We ran r²SCAN on Cs2HfBrI5 (No. 107) and found that its volume is 44.5 Å³/atom.
When V4NiZn (No. 123) is calculated with GGA-PBEsol, the volume is 12.5 Å³/atom.
When K2NaRhH6 (No. 164) is calculated with BLYP, the volume is 17.9 Å³/atom.
When Nb3WO8 (No. 221) (uniaxial [111] strain of +0.8%) is calculated with r2SCAN+SOC, the volume is 10.2 Å³/atom.
When Mo2TaVC2 (No. 8) is calculated with HSE, the volume is 12.3 Å³/atom.
We ran GGA-PBEsol on AZTS (Ag2ZnSnS4) (No. 82) (pressurized to 4 GPa) and found that its volume is 21.1 Å³/atom.
When Nb3Ru6MnFe2 (No. 71) is calculated with HSE, the volume is 14.6 Å³/atom.
We ran r²SCAN on TiNb5N6 (R32) and found that its volume is 10.7 Å³/atom.
When FrHO (No. 36) is calculated with GGA-PBEsol, the volume is 18.6 Å³/atom.
We ran MACE-MPA-0+D3(BJ) (machine-learned potential) on Bi2SO6 (No. 15) and found that its volume is 12.9 Å³/atom.
We ran r²SCAN on MgHf2Sn (No. 123) and found that its volume is 21.1 Å³/atom.
We ran HSE on YScSbAsO8 (No. 119) and found that its volume is 13.0 Å³/atom.
We ran r²SCAN on MgNbNi2 (No. 123) and found that its volume is 13.9 Å³/atom.
When Ge3S2Te (No. 164) is calculated with GGA-PBEsol, the volume is 21.1 Å³/atom.
When Zr2NiSi (P21/m) is calculated with MACE-MPA-0 (machine-learned potential), the volume is 17.5 Å³/atom.
When La4CuIn3 (No. 25) is calculated with PET-OMat-S (machine-learned potential), the volume is 31.1 Å³/atom.